Li3Ge (space group Fm-3m) | r²SCAN | density of electronic states g(E) within roughly 0.2 eV on either side of the Fermi level 0.321 states/eV per atom | Fermi-surface average of v_F 7.806 10⁵ m/s
Fe5RhPt2 (space group No. 139) | SCAN+rVV10 | density of electronic states g(E) within roughly 0.2 eV on either side of the Fermi level 0.878 states/eV per atom | spin polarization P close to the Fermi level -56.33 % | max. atomic spin moment m_s 3.042 Bohr magnetons
Pb4PBiS (space group I4mm), at 1 GPa | DFT-LDA (remark: doubtful) | density of electronic states g(E) within roughly 0.2 eV on either side of the Fermi level 0.172 states/eV per atom
Mn4Co2PbSi (space group No. 115) | HLE17 | density of electronic states g(E) within roughly 0.2 eV on either side of the Fermi level 0.692 states/eV per atom | spin polarization P close to the Fermi level -50.02 % | max. atomic spin moment m_s 3.752 Bohr magnetons
Pt2PdNi3 (space group No. 10), in the Co2PdNi3 lattice | OFR2 | density of electronic states g(E) within roughly 0.2 eV on either side of the Fermi level 1.352 states/eV per atom | spin polarization P close to the Fermi level -40.53 % | max. atomic spin moment m_s 0.627 Bohr magnetons
Pt5Al (space group No. 123) | HISS | density of electronic states g(E) within roughly 0.2 eV on either side of the Fermi level 0.728 states/eV per atom
AuInSe2 (space group No. 166) | HSE | density of electronic states g(E) within roughly 0.2 eV on either side of the Fermi level 0.315 states/eV per atom | Fermi-surface average of v_F 5.720 10⁵ m/s
CrFe2AuN (space group No. 123) | LAK | density of electronic states g(E) within roughly 0.2 eV on either side of the Fermi level 0.688 states/eV per atom | spin polarization P close to the Fermi level -54.19 % | max. atomic spin moment m_s 3.327 Bohr magnetons
MgCu3 (space group Pmmn) | r²SCAN | density of electronic states g(E) within roughly 0.2 eV on either side of the Fermi level 0.272 states/eV per atom
MgRuIn (space group Amm2), -2.4% biaxial strain in the (001) plane | HSE (remark: doubtful: the average over energy may be far from the value at the Fermi level itself, and can even change the other way) | density of electronic states g(E) within roughly 0.2 eV on either side of the Fermi level 0.281 states/eV per atom
L12 PdCu3 (space group Pm-3m), +2% uniaxial strain along [001] | HSE | density of electronic states g(E) within roughly 0.2 eV on either side of the Fermi level 0.252 states/eV per atom | Fermi-surface average of v_F 10.12 10⁵ m/s
Cr2Mn3Al (space group No. 123) | DFT-LDA | density of electronic states g(E) within roughly 0.2 eV on either side of the Fermi level 0.726 states/eV per atom
NbNi3 (space group Pmmn), +2.25% shear strain between [010] and [100] | r²SCAN | density of electronic states g(E) within roughly 0.2 eV on either side of the Fermi level 0.616 states/eV per atom | energy difference ΔE with respect to the unstrained lattice 1.170 meV atom⁻¹ | shear stress 1.330 GPa
LaIr2Ga2 (space group I4/mmm) | SOGGA | density of electronic states g(E) within roughly 0.2 eV on either side of the Fermi level 0.456 states/eV per atom
RuIrO4 (space group Cmmm), +2% uniaxial strain along [010] | rSCAN | density of electronic states g(E) within roughly 0.2 eV on either side of the Fermi level 0.458 states/eV per atom | energy difference ΔE with respect to the unstrained lattice 5.331 meV atom⁻¹ | stress along the uniaxial loading direction (positive for tension) 8.432 GPa
RhIn2 (space group No. 225) | GGA-PBEsol | density of electronic states g(E) within roughly 0.2 eV on either side of the Fermi level 0.509 states/eV per atom | Fermi-surface average of v_F 8.560 10⁵ m/s | G_VRH 31.93 GPa | isotropic Young's modulus in the Voigt–Reuss–Hill (VRH) scheme 87.26 GPa | elastic stiffness constant C11 151.2 GPa | elastic stiffness constant C12 87.67 GPa